Computed values

Task: estimate the PET-OMat-S (machine-learned potential) result for SrPd2As2 [I4/mmm].
Answer: volume per atom 20 Å^3/atom